GGA-PBEsol predicts that cubic Al2 Cu1 O4 (space group Fd$\bar{3}$m) has a DOS within ~0.4 eV of E$_F$ of 0.485 states/eV per atom, a spin polarization P close to the Fermi level of -69.99 % and a maximum local spin moment of 0.632 μ_B.

r²SCAN+D3(BJ)-ATM predicts that IrRhPt10 (space group C2/m) has a DOS within ~0.4 eV of E$_F$ of 1.435 states/eV per atom.

rSCAN predicts that tetragonal Au1 Co2 Hf1 (space group P4/mmm) has a DOS within ~0.4 eV of E$_F$ of 0.413 states/eV per atom, a spin polarization P close to the Fermi level of -55.00 % and a maximum local spin moment of 0.777 μ_B.

SCAN predicts that orthorhombic Al1 Mg3 (space group Fmmm) has a DOS within ~0.4 eV of E$_F$ of 0.402 states/eV per atom.

TM gives hexagonal As2 Ca3 P1 (space group P$\bar{6}$2m) a DOS within ~0.4 eV of E$_F$ of 0.075 states/eV per atom.

LDA (VWN) predicts that AuIn (space group P4/nmm) has a DOS within ~0.4 eV of E$_F$ of 0.300 states/eV per atom.

TASK gives tetragonal Cu1 H4 Sr1 (space group I4/mcm) a DOS within ~0.4 eV of E$_F$ of 0.335 states/eV per atom.

optPBE-vdW gives hexagonal Al1 C2 Mo2 Ti1 (space group P6$_3$/mmc) a DOS within ~0.4 eV of E$_F$ of 0.461 states/eV per atom.

GAM predicts that monoclinic Sb1 Te1 Y2 (space group C2/m) has a DOS within ~0.4 eV of E$_F$ of 0.421 states/eV per atom.

r²SCAN gives orthorhombic Ir2 O8 Ta1 V1 (space group Immm) a DOS within ~0.4 eV of E$_F$ of 0.308 states/eV per atom, a spin polarization P close to the Fermi level of 25.91 % and a maximum local spin moment of 1.074 μ_B.

HISS predicts that Ti2ZnN (space group C2/m) has a DOS within ~0.4 eV of E$_F$ of 0.357 states/eV per atom.

LDA gives rhombohedral Se6 Sn1 Ti2 (space group R$\bar{3}$) a DOS within ~0.4 eV of E$_F$ of 0.396 states/eV per atom.

HSE gives triclinic Au1 In1 Ni1 Pd1 (space group P$\bar{1}$) (remark: doubtful: the average over energy may be far from the value at the Fermi level itself, and can even change the other way) a DOS within ~0.4 eV of E$_F$ of 0.214 states/eV per atom.

r²SCAN predicts that CoNi3Te4O4 (space group I4mm) has a DOS within ~0.4 eV of E$_F$ of 0.503 states/eV per atom, a spin polarization P close to the Fermi level of 17.27 % and a maximum local spin moment of 1.256 μ_B.

BEEF-vdW predicts that 9R-BaRuO3 (space group R-3m) has a DOS within ~0.4 eV of E$_F$ of 0.644 states/eV per atom.

vdW-DF2 gives rhombohedral Al1 Mg2 Zn3 (space group R$\bar{3}$m) a DOS within ~0.4 eV of E$_F$ of 0.373 states/eV per atom.